Calculated properties

According to HSE06 hybrid DFT, monoclinic Na2AuBi3ZrS8 [C2/m] has a calculated band gap of 1.15 eV.
According to DFT (PBEsol), A15 Cr3Pt has a calculated band gap of 0.00 eV.
According to HSE06 hybrid DFT, trigonal HfTaSe4 [P-3m1] has a calculated band gap of 0.00 eV.
According to GW (G0W0@r²SCAN), rhombohedral Pb4SnSe2Te3 [R-3m] (+1.5% biaxial strain in the (0001) plane) has a calculated band gap of 0.50 eV.
According to DFT (PBEsol), orthorhombic B4N3Sb [Amm2] has a calculated band gap of 0.00 eV.
When unstrained PbS (cubic, Fm-3m) is measured, the band gap is 0.41 eV (298 K). According to rev-vdW-DF2, PbS [P63mc] (on the lattice of PbSe) has a calculated band gap of 0.24 eV.
According to HSE06 hybrid DFT, TiMo2TaO8 [P-6m2] has a calculated band gap of 0.00 eV.
At the HSE06 hybrid DFT level, orthorhombic Sr2LiAgIn4Si2 [Amm2] shows a calculated band gap of 0.00 eV.
According to HSE06@PBE, Sn5Ge3O8 [P4mm] (+0.75% biaxial strain in the (001) plane) has a calculated band gap of 0.78 eV.
According to HISS+SOC, NiPdGe2 [P21/m] has a calculated band gap of 0.00 eV.
According to HSE06 hybrid DFT, cubic CuSnBi [P-43m] has a calculated band gap of 0.00 eV.
According to HSE06 hybrid DFT, Li2MgSnS4 [I-4] (on the lattice of Li2MgGeS4) has a calculated band gap of 3.78 eV.